Simulation summary

At the r²SCAN level, ZnBeGe2N4 (I-4) shows a shear modulus of 124 GPa, a Young's modulus of 308 GPa, a Poisson ratio of 0.24, a density of 5.59 g/cm³, a hydrostatic bulk modulus of 196 GPa and a universal anisotropy index of 0.75.
At the r²SCAN level, A15 Nb3Ir shows a plasma frequency of 4.15 eV, a rms Fermi velocity of 4.55 ×10⁵ m/s and a resistivity times mean free path of 13.9 ×10⁻¹⁶ Ω m².
According to r²SCAN, Ti2TaW6 (C2/m, monoclinic) has a colour CIELAB (L*) of 79, a colour CIELAB (a*) of 1, a colour CIELAB (b*) of 3 and a colour CIELAB (C*) of 3.
According to r²SCAN, Y2ScPt2 (P4/mbm, tetragonal) has an interband ε2 (0.5 eV) of 78, an interband ε2 (0.75 eV) of 57, an interband ε2 (1 eV) of 42, an interband ε2 (1.25 eV) of 34, an interband ε2 (1.5 eV) of 26 and an interband ε2 (2 eV) of 17.
At the r²SCAN level, SrAg3Ge (I4mm, tetragonal) shows a field gradient Vzz (Sr) of -2.17 ×10²¹ V/m², a field gradient's asymmetry (Sr) of 0.00, a quadrupole coupling size (Sr) of 16.0 MHz, a highest NQR line (Sr) of 2.67 MHz, a field gradient Vzz (Ge) of 4.51 ×10²¹ V/m² and a field gradient's asymmetry (Ge) of 0.00.
At the r2SCAN shifted to the HSE06 gap level, Cs3Rh2O4 (Cmcm, orthorhombic) shows a refractive index at long wavelengths of 2.64, an electronic permittivity of 6.99, a birefringence at long wavelengths of 1.555, a birefringence at 589 nm of 0.368, an onset of direct absorption at 1 per μm of 1.47 eV and a calculated onset above band gap of 0.11 eV.
According to r2SCAN+rVV10, Cs3YTh2S6 (C2/m, monoclinic) has a nearest neighbours (Y–S) of 2.80 Å, a nearest neighbours (Th–S) of 2.84 Å and a nearest neighbours (Cs–S) of 3.44 Å.
According to r²SCAN, Cu12Ge3Si (P4/mmm) has a unscreened plasma energy of free electrons of 8.01 eV, a least unscreened plasma energy over polarisations of 7.87 eV, a lowest plasmon of 17.19 eV, a plasmonic quality −ε1/ε2 at 633 nm of 3.2, a sunlight absorbed by an opaque piece of 22 % and a daylight through a 10 nm film of 48 %.
According to r²SCAN, Cs2NaLuF6 (Fm-3m) has an electrons per atom (filled shells, Cs 5p) of 5.9, a band centre from the valence band top (filled shells, Cs 5p) of -5.12 eV, an electrons per atom (filled shells, Lu 5d) of 1.1, a band centre from the valence band top (filled shells, Lu 5d) of -2.49 eV, an electrons per atom (filled shells, Lu 4f) of 14 and a band centre from the valence band top (filled shells, Lu 4f) of -0.30 eV.
At the r²SCAN level, AgScTe2O8 (Cmmm, orthorhombic) shows a calculated band gap with spin-orbit coupling of 0.08 eV.
At the r2SCAN+SOC level, Na2BaSnS4 (I-42m, tetragonal) shows a valence spin splitting of 0.00 meV and a conduction spin splitting of 0.00 meV.
At the r²SCAN level, CsK2CuO2 (Pnnm, orthorhombic) shows a nearest neighbours (Cu–O) of 1.79 Å, a nearest neighbours (K–O) of 2.57 Å and a nearest neighbours (Cs–O) of 3.20 Å.